Simulation summary

α-quartz SiO2 (P3221), interstitial Si, charge +2 by r2SCAN -> Bader charge of O (one atom 1.5 Å from the defect's centre) -1.63 e, Bader charge of Si (one atom 1.6 Å from the defect's centre) 3.21 e, Bader charge of Si (one atom 1.9 Å from the defect's centre) 1.70 e, Bader charge of O (mean over 2 atoms 2.1 Å from the defect's centre) -1.61 e, Bader charge of O (one atom 2.3 Å from the defect's centre) -1.60 e, Bader charge of Si (one atom 2.7 Å from the defect's centre) 3.22 e